- Ba2SnPbO6 [P4/mmm]: PBE density 7.459 g/cm³, mean distance to the nearest neighbour 2.278 Å, lattice constant a 4.262 Å, lattice constant c 8.537 Å, mean distance from the Sn site to its 6 nearest neighbours 2.106 Å
- trigonal Se3Sn2Zn [P-3m1]: PBE density 6.000 g/cm³, mean distance to the nearest neighbour 2.881 Å, lattice constant a 4.123 Å, lattice constant c 10.14 Å, mean distance from the Zn site to its 6 nearest neighbours 2.767 Å
- monoclinic Hf2S2Se4V [C2/m]: PBE+D3(BJ) (remark: doubtful) density 6.809 g/cm³, mean distance to the nearest neighbour 2.500 Å, lattice constant a 18.36 Å, lattice constant b 3.513 Å, lattice constant c 5.958 Å, β of the conventional cell 90.28 °
- cubic F6GeKNa [F-43m], ε_biax = -1% in the (001) plane: PBE density 2.938 g/cm³, mean distance to the nearest neighbour 2.002 Å, shortest distance from Na to its first shell of neighbours 2.272 Å, longest distance from Na to its first shell of neighbours 2.336 Å, strain normal to the (001) plane 0.653 %
- LiBiSe3 [R-3c]: PBE density 5.817 g/cm³, mean distance to the nearest neighbour 2.554 Å, lattice constant a 7.748 Å, lattice constant c 14.92 Å, mean distance from the Se site to its 3 nearest neighbours 2.769 Å
- rhombohedral AsMgPSi [R3m]: PBEsol density 2.963 g/cm³, mean distance to the nearest neighbour 2.349 Å, lattice constant a 3.892 Å, lattice constant c 20.29 Å, mean distance from the Si site to its 4 nearest neighbours 2.369 Å
- cubic Cd3Pd [Pm-3m], uniaxial strain ∥ [001]: -3%: PBEsol density 10.27 g/cm³, mean distance to the nearest neighbour 2.919 Å, shortest distance from Pd to its first shell of neighbours 2.919 Å, longest distance from Pd to its first shell of neighbours 2.982 Å, mean transverse strain 1.338 %
- tetragonal CdGePbSe4 [I-4]: PBEsol density 5.544 g/cm³, mean distance to the nearest neighbour 2.496 Å, lattice constant a 6.770 Å, lattice constant c 9.254 Å, mean distance from the Se site to its 3 nearest neighbours 2.659 Å